Crystal	System	Functional	Remark	¹³⁹La isotropic hyperfine coupling constant [MHz]	b(¹³⁹La) (A∥ = a_iso + 2b) [MHz]
A-La₂O₃	substitutional Zr impurity at the La site paired with a vacant O site, charge 0, spin 1/2, on the O site with 4 La at a mean 2.39 Å, about Cs symmetry, nucleus: La with 7 O at 2.36 to 2.69 Å, 5.85 Å from the atom with the most spin	PBEsol on HSE06 geometries	hardly checked against measurements for such a metal; this charge is never the stable one; the orbital term is left out, and may be large; the isotropic part lacks core polarization	7.36	1.12